Simulation summary

Calculations on NiS6F2 (C2/m) with r²SCAN+rVV10 yield a mean phonon frequency ⟨ω⟩ for Ni atoms of 235 cm-1, a mean phonon frequency ⟨ω⟩ for S atoms of 261 cm-1 and a mean phonon frequency ⟨ω⟩ for F atoms of 270 cm-1.

Calculations on K2PbO3 (P6_3/mcm) with r2SCAN yield an enthalpy of formation of -1.40 eV per atom.

With r²SCAN+SOC, we obtain for n-type conduction in LiGe2N3 (Cmc2_1) a Seebeck coefficient S at T = 900 K and doping concentration 1e+18 cm⁻³ of -490 uV/K, a Seebeck coefficient S at T = 900 K and doping concentration 1e+19 cm⁻³ of -295 uV/K and a Seebeck coefficient S at T = 900 K and doping concentration 1e+20 cm⁻³ of -124 uV/K.

With HSE06+SOC, we obtain for n-type conduction in RbH2PO4·H2O (P2_1/c) a Seebeck coefficient S at T = 600 K and doping concentration 1e+18 cm⁻³ of -494 uV/K, a Seebeck coefficient S at T = 600 K and doping concentration 1e+19 cm⁻³ of -298 uV/K and a Seebeck coefficient S at T = 600 K and doping concentration 1e+20 cm⁻³ of -124 uV/K.